formula & case & functional & remark & log10 of the net rate per site in s⁻¹ at 150 °C, ignoring competing reactions & log10 of the net rate per site in s⁻¹ at 250 °C, ignoring competing reactions & log10 of the net rate per site in s⁻¹ at 350 °C, ignoring competing reactions \\
\hline
bare tungsten(110) & reaction [C4H10O3P]H* + HfCl4 → [C4H10O3P]HfCl3* + HCl at a full inhibitor layer of butylphosphonic acid (bound by BuPO3H2 → PC4H10O3* + ½ H2; 5.4 per nm²), 1.48 nm² supercell, gas pressure 10 Pa & transition-state theory on r²SCAN+rVV10 & not checked against measurements; from a constrained structure, not a true saddle; the final products' energy is unknown; with estimated vibrations & -33.0 & -26.9 & -22.7 \\